r2SCAN+rVV10 gives an SnS-type monolayer of SnTe (at +4% strain along the zigzag axis with the other axis held, uniform polarization reversal at fixed lattice, at the transition state) (remark: not checked against measurements) a shortest Sn–Te bond length for 5-coordinate Sn of 2.89 Å and a largest Sn-Te separation within the 5-atom coordination shell of Sn of 3.53 Å.